We ran DD-r2SCANH with spin-orbit coupling on Cd₄Se₃S (Pmn2₁, No. 31) and found that its DD-r2SCANH minimum direct gap minus fundamental gap is 0.00 eV.
When Cs₂TlBiSe₃ (P2₁3, No. 198) is calculated with r2SCAN+rVV10, the formation energy from the elements is -0.91 eV per atom.
When GdIn₁₁Ge₆Te₃₅Se (P1, No. 1) is calculated with r2SCAN+rVV10, the formation energy from the elements is -0.20 eV per atom.
We ran r2SCANh on GdZn6Sn5Sb2As9S (P1) and found that its calculated E_gap is 0.45 eV.
When FeBeSi (I4mm, No. 107) is calculated with HSE, the calculated E_gap is 1.53 eV.
We ran r²SCAN on PrSmPt (Pnma, No. 62) and found that its volume is 27.1 Å³/atom.
We ran r²SCAN on the (110) surface of LiScC (F-43m) and found that its VBM depth below vacuum is 3.21 eV.
We ran r²SCAN on the (32̄1̄2) surface of CuSc₇S₆ (R3̄, No. 148) (remark: on (3−2−12), with the saddle 0.09 eV below the gas) and found that its NH₃ dissociation barrier starting from the gas-phase molecule at the r2SCAN level is 0.00 eV.
We ran r²SCAN on G-phase Hf₆Pd₁₆Si₇ and found that its formation energy from the elements is -0.81 eV per atom.
We ran r²SCAN on Sc₆N (P3̄1m, No. 162) and found that its volume is 21.2 Å³/atom.
We ran r²SCAN on the (100) surface of TiTa₂ (P4₂/mnm, No. 136) and found that its workfunction is 3.74 eV.
We ran r2SCAN+rVV10 on K₇Sc₁₅S₁₈ (P3̄, No. 147) (remark: the magnetic order is undecided) and found that its net spin moment is 0.01 μ_B/atom.
We ran r2SCAN+rVV10 on the (001) surface of Ge3Se5F2 (I-4) and found that its semilocal EA is 5.53 eV and its semilocal IP is 7.33 eV.
When InAlSb₂ (P4̄m2, No. 115) is calculated with an optimally tuned hybrid with spin-orbit coupling, the calculated E_gap is 1.09 eV.
When NiCuSi (P6₃/mmc, No. 194) is calculated with r²SCAN, the B_0 is 193 GPa.
When Zr₃Fe₄Ge₂Si₂ (Immm, No. 71) is calculated with r²SCAN, the mean E_vac for a set of vacancies is 1.98 eV.
We ran r2SCAN+rVV10 on Ca₂GaSbO₆ (R3, No. 146) and found that its volume is 12.4 Å³/atom.
We ran r²SCAN on the (0001) surface of Ni₁₂Ge₄SiTe₇ (R3m, No. 160) (slab: large) and found that its meta-GGA (r2SCAN) adsorption energy for *Cl is -1.30 eV, its adsorption energy of OH calculated with the r²SCAN functional is -1.17 eV and its difference in adsorption energy (Cl minus OH) at the r2SCAN level is -0.13 eV.
We ran r²SCAN on CuSi2P3 (Cc) and found that its calculated E_g (direct) is 0.52 eV.
In the lab, ZnAl2O4 (Fd-3m) shows a shear modulus of 95.1 GPa (gahnite, Voigt-Reuss-Hill average, Brillouin scattering) and a Young's modulus of 230 GPa (ceramic). We ran r²SCAN on ZnAl₂O₄ spinel (Fd3̄m, No. 227) and found that its modulus of rigidity is 110 GPa and its Young modulus is 282 GPa.
When BiV₂Te₃I (P3m1, No. 156) is calculated with the RPA on parting layers (on PBEsol's orbitals, with r2SCAN+D4's spacing and relaxation), the exfoliation energy in the random phase approximation is 12.4 meV/Å².
When Lu₂SCl₄ (C2/c, No. 15) is calculated with r2SCAN+U ΔSCF, scaled to measurement, the estimated position of the lowest-energy 4f–5d absorption of trivalent cerium is 3.37 eV.
We ran LDA on Ir₃PdSn₄ (P2₁/c, No. 14) and found that its volume is 18.9 Å³/atom.
When MnTi₃O₈ (C2/m, No. 12) is calculated with r2SCAN+U, with faces that a learned potential relaxed and DFT didn't, the E_form of a 5 nm particle from MLFF-relaxed slabs not re-relaxed in DFT is -2.798 eV per atom.
When KIr₃O₆ (P3̄1m, No. 162) is calculated with r²SCAN, the Wulff-averaged surface energy is 0.60 J/m², the area fraction of the dominant facet family in the Wulff shape is 50 %, the flatness of the Wulff construction is 3.03, the elongation ratio of the Wulff shape is 1 and the energy of formation for a particle 5 nanometres in size is -0.835 eV per atom.
We ran r²SCAN on the (103) surface of Sc₂ZrN₃ (Immm, No. 71) and found that its workfunction is 2.10 eV.
When AuSbTeO₆ (C2, No. 5) is calculated with HSE, the calculated E_g (direct) is 2.09 eV.
We ran HSE06, as a correction to r2SCAN+rVV10 on the (100) surface of Y₂Sc₂C₃ (I2₁3, No. 199) and found that its HSE06 ionization potential of the most stable surface is 2.95 eV and its electron affinity χ calculated with HSE06 is 1.77 eV.
We ran r²SCAN on the (0001) surface of Re3Pt9B4 (P-62m) and found that its surface energy γ is 1.35 J/m².
We ran r²SCAN on BaLaY₄O₈ (Amm2, No. 38) and found that its surface energy for the energetically favored orientation and termination is 0.54 J/m² and its WF of the most easily formed facet in its most stable termination is 2.15 eV.
We ran r²SCAN on NaHf₃N₄ (P6₃/mmc, No. 194) and found that its volume is 12.3 Å³/atom.
In the lab, TiO2 (rutile, P42/mnm) shows a mean surface energy of 2.2 J/m² (surface enthalpy). We ran r²SCAN on the (110) surface of TiO₂(B) (C2/m, No. 12) and found that its surface energy γ is 0.78 J/m².